We ran DFT (r2SCAN) on intermetallic PdAuNiSn (space group P3m1, no. 156) and found that its ab-plane electron-phonon resistivity at 300 K is 14.08 μΩ-cm, its phonon resistivity ρ_ph parallel to c at T = 300 K is 19.26 μΩ-cm, its electron-phonon coupling constant λ is 0.349 and its electron mean free path at 300 K is 8.906 nm.
We ran DFT (r2SCAN) on intermetallic Nb2TiAu2 (space group I4/mmm, no. 139) (with the lattice vectors of Nb2VAu2) and found that its ab-plane electron-phonon resistivity at 300 K is 30.84 μΩ-cm, its phonon resistivity ρ_ph parallel to c at T = 300 K is 70.03 μΩ-cm, its electron-phonon coupling constant λ is 0.630 and its electron mean free path at 300 K is 3.095 nm.
We ran DFT (r2SCAN) on Ni2PdSi2 (nickel palladium silicide) (space group P4/mbm, no. 127) and found that its ab-plane electron-phonon resistivity at 300 K is 18.49 μΩ-cm, its phonon resistivity ρ_ph parallel to c at T = 300 K is 21.71 μΩ-cm, its electron-phonon coupling constant λ is 0.141 and its electron mean free path at 300 K is 17.51 nm.
When intermetallic TiTa2Al4 (space group I4/mmm, no. 139) is calculated with DFT (r2SCAN) (remark: doubtful), the ab-plane electron-phonon resistivity at 300 K is 53.90 μΩ-cm, the phonon resistivity ρ_ph parallel to c at T = 300 K is 44.27 μΩ-cm, the electron-phonon coupling constant λ is 0.179 and the electron mean free path at 300 K is 10.05 nm.
When LaAgIn5 (space group P4/mmm) is calculated with DFT (r2SCAN), the ab-plane electron-phonon resistivity at 300 K is 19.91 μΩ-cm, the phonon resistivity ρ_ph parallel to c at T = 300 K is 30.19 μΩ-cm, the electron-phonon coupling constant λ is 0.570 and the electron mean free path at 300 K is 6.838 nm.
We ran DFT (r2SCAN) on Ti3TaAl2C2 (titanium tantalum aluminum carbide) (space group P3m1, no. 156) and found that its ab-plane electron-phonon resistivity at 300 K is 15.96 μΩ-cm, its phonon resistivity ρ_ph parallel to c at T = 300 K is 46.42 μΩ-cm, its electron-phonon coupling constant λ is 0.198 and its electron mean free path at 300 K is 11.30 nm.
When YAl2 (space group P63/mmc) is calculated with DFT (PBEsol), the ab-plane electron-phonon resistivity at 300 K is 31.77 μΩ-cm, the phonon resistivity ρ_ph parallel to c at T = 300 K is 24.33 μΩ-cm, the electron-phonon coupling constant λ is 0.361 and the electron mean free path at 300 K is 6.005 nm.
When intermetallic BaAlIn3 (space group I4mm, no. 107) is calculated with DFT (r2SCAN), the ab-plane electron-phonon resistivity at 300 K is 16.47 μΩ-cm, the phonon resistivity ρ_ph parallel to c at T = 300 K is 49.05 μΩ-cm, the electron-phonon coupling constant λ is 0.252 and the electron mean free path at 300 K is 14.83 nm.
When Mo2Ge (molybdenum germanide) (space group I4/mmm, no. 139) is calculated with DFT (PBEsol), the ab-plane electron-phonon resistivity at 300 K is 34.57 μΩ-cm, the phonon resistivity ρ_ph parallel to c at T = 300 K is 35.95 μΩ-cm, the electron-phonon coupling constant λ is 0.900 and the electron mean free path at 300 K is 2.960 nm.
When intermetallic HfZn (space group P4/mmm, no. 123) (with the lattice vectors of TiZn) is calculated with DFT (r2SCAN), the ab-plane electron-phonon resistivity at 300 K is 12.05 μΩ-cm, the phonon resistivity ρ_ph parallel to c at T = 300 K is 19.92 μΩ-cm, the electron-phonon coupling constant λ is 0.473 and the electron mean free path at 300 K is 6.709 nm.
We ran DFT (r2SCAN) on intermetallic TiPd (space group P4/nmm, no. 129) and found that its ab-plane electron-phonon resistivity at 300 K is 21.59 μΩ-cm, its phonon resistivity ρ_ph parallel to c at T = 300 K is 38.04 μΩ-cm, its electron-phonon coupling constant λ is 0.395 and its electron mean free path at 300 K is 5.452 nm.
We ran DFT (r2SCAN) on ZrNi2Si2 (zirconium nickel silicide) (space group I4/mmm, no. 139) and found that its ab-plane electron-phonon resistivity at 300 K is 16.01 μΩ-cm, its phonon resistivity ρ_ph parallel to c at T = 300 K is 8.677 μΩ-cm, its electron-phonon coupling constant λ is 0.299 and its electron mean free path at 300 K is 8.544 nm.
We ran DFT (r2SCAN) on intermetallic BaY (space group P63/mmc, no. 194) (remark: doubtful) and found that its ab-plane electron-phonon resistivity at 300 K is 134.4 μΩ-cm, its phonon resistivity ρ_ph parallel to c at T = 300 K is 185.6 μΩ-cm, its electron-phonon coupling constant λ is 1.102 and its electron mean free path at 300 K is 1.273 nm.
When intermetallic BaMg2Cu (space group R3m, no. 160) (with the lattice vectors of BaMg2Au) is calculated with DFT (PBEsol), the ab-plane electron-phonon resistivity at 300 K is 23.30 μΩ-cm, the phonon resistivity ρ_ph parallel to c at T = 300 K is 61.71 μΩ-cm, the electron-phonon coupling constant λ is 0.478 and the electron mean free path at 300 K is 5.615 nm.
When Zr5AlC2 (zirconium aluminum carbide) (space group P-6m2, no. 187) is calculated with DFT (r2SCAN), the ab-plane electron-phonon resistivity at 300 K is 40.32 μΩ-cm, the phonon resistivity ρ_ph parallel to c at T = 300 K is 251.2 μΩ-cm, the electron-phonon coupling constant λ is 0.850 and the electron mean free path at 300 K is 5.260 nm.
When intermetallic ScCuSn (space group P63mc, no. 186) is calculated with DFT (r2SCAN) (remark: doubtful), the ab-plane electron-phonon resistivity at 300 K is 16.92 μΩ-cm, the phonon resistivity ρ_ph parallel to c at T = 300 K is 48.25 μΩ-cm, the electron-phonon coupling constant λ is 0.066 and the electron mean free path at 300 K is 30.70 nm.
We ran DFT (r2SCAN) on intermetallic ScHf3Zr2 (space group P-62m, no. 189) and found that its ab-plane electron-phonon resistivity at 300 K is 40.01 μΩ-cm, its phonon resistivity ρ_ph parallel to c at T = 300 K is 45.38 μΩ-cm, its electron-phonon coupling constant λ is 0.310 and its electron mean free path at 300 K is 5.304 nm.
We ran DFT (r2SCAN) on intermetallic Zr2Ta2Cu (space group I4/mmm, no. 139) and found that its ab-plane electron-phonon resistivity at 300 K is 34.68 μΩ-cm, its phonon resistivity ρ_ph parallel to c at T = 300 K is 62.96 μΩ-cm, its electron-phonon coupling constant λ is 0.769 and its electron mean free path at 300 K is 2.671 nm.
When HfNi2Ge (hafnium nickel germanide) (space group P63/mmc, no. 194) is calculated with DFT (r2SCAN), the ab-plane electron-phonon resistivity at 300 K is 21.55 μΩ-cm, the phonon resistivity ρ_ph parallel to c at T = 300 K is 86.43 μΩ-cm, the electron-phonon coupling constant λ is 0.417 and the electron mean free path at 300 K is 6.320 nm.
We ran DFT (r2SCAN) on intermetallic BaYAu2 (space group P4/mmm, no. 123) and found that its ab-plane electron-phonon resistivity at 300 K is 31.01 μΩ-cm, its phonon resistivity ρ_ph parallel to c at T = 300 K is 31.24 μΩ-cm, its electron-phonon coupling constant λ is 0.525 and its electron mean free path at 300 K is 4.539 nm.
We ran DFT (PBEsol) on Si4C3Ge (space group P-43m, no. 215) (+1.5% biaxial strain parallel to (001)) (remark: doubtful) and found that its ab-plane electron-phonon resistivity at 300 K is 41.45 μΩ-cm, its phonon resistivity ρ_ph parallel to c at T = 300 K is 43.17 μΩ-cm, its electron-phonon coupling constant λ is 0.214 and its electron mean free path at 300 K is 14.03 nm.
We ran DFT (r2SCAN) on Zr2NS (space group P63/mmc, no. 194) and found that its ab-plane electron-phonon resistivity at 300 K is 22.06 μΩ-cm, its phonon resistivity ρ_ph parallel to c at T = 300 K is 59.49 μΩ-cm, its electron-phonon coupling constant λ is 0.658 and its electron mean free path at 300 K is 4.548 nm.
We ran DFT (r2SCAN) on TiZr2Al (space group I4/mmm) (on the lattice of ScZr2Al) and found that its ab-plane electron-phonon resistivity at 300 K is 42.33 μΩ-cm, its phonon resistivity ρ_ph parallel to c at T = 300 K is 106.3 μΩ-cm, its electron-phonon coupling constant λ is 0.539 and its electron mean free path at 300 K is 2.997 nm.
When HfTiCN (space group I41md, no. 109) (with the lattice vectors of HfZrCN) is calculated with DFT (r2SCAN), the ab-plane electron-phonon resistivity at 300 K is 42.70 μΩ-cm, the phonon resistivity ρ_ph parallel to c at T = 300 K is 68.83 μΩ-cm, the electron-phonon coupling constant λ is 0.805 and the electron mean free path at 300 K is 2.707 nm.